According to HSE12s, L12 Pt3Sn [Pm-3m] has a mean density of states in a window of roughly ±0.4 eV centred on E_F of 0.246 states/eV per atom.
According to DFT (PBEsol), Cu2SnSb [P-6m2] has a mean density of states in a window of roughly ±0.4 eV centred on E_F of 0.372 states/eV per atom and a highest zone-center phonon frequency of the computed cell of 228.0 cm⁻¹.
At the MN12-L level, rock-salt ScN [Fm-3m] shows a mean density of states in a window of roughly ±0.4 eV centred on E_F of 0.012 states/eV per atom.
At the HSE12s level, Mg2Zr3In3 [C222] shows a mean density of states in a window of roughly ±0.4 eV centred on E_F of 0.675 states/eV per atom.
According to MGGAC, Sn2MnTe4 [C2/m] has a mean density of states in a window of roughly ±0.4 eV centred on E_F of 0.390 states/eV per atom, a spin polarisation in the vicinity of the Fermi level of 1.69 % and a maximum site-projected spin moment of 4.286 μ_B.
According to DFT (PBEsol), Hf4NbMoC6 [C2/m] has a mean density of states in a window of roughly ±0.4 eV centred on E_F of 0.266 states/eV per atom.
At the PBEsol+D3(BJ) level, Cs2KRbO4Cl2 [Cm] (remark: doubtful: the average over energy may be far from the value at the Fermi level itself, and can even change the other way) shows a mean density of states in a window of roughly ±0.4 eV centred on E_F of 1.056 states/eV per atom.
According to rMS-RPBEl, Ir2AgAuSn8 [I4/mmm] (strained +2.25% in shear between [001] and [100]) has a mean density of states in a window of roughly ±0.4 eV centred on E_F of 0.413 states/eV per atom.
At the HSE06 hybrid DFT level, SnZr3STe7 [P3m1] (ε_biax = -1.2% in the (0001) plane) shows a mean density of states in a window of roughly ±0.4 eV centred on E_F of 0.189 states/eV per atom.
At the r2SCAN meta-GGA level, ScRh3B2 [P6/mmm] shows a mean density of states in a window of roughly ±0.4 eV centred on E_F of 0.406 states/eV per atom.
According to BLYP, KTiF2Cl2 [P4/mmm] has a mean density of states in a window of roughly ±0.4 eV centred on E_F of 0.412 states/eV per atom, a spin polarisation in the vicinity of the Fermi level of 95.36 % and a maximum site-projected spin moment of 0.909 μ_B.
According to HSE06 hybrid DFT, SrZn2InSi [C2] has a mean density of states in a window of roughly ±0.4 eV centred on E_F of 0.191 states/eV per atom and a highest zone-center phonon frequency of the computed cell of 318.1 cm⁻¹.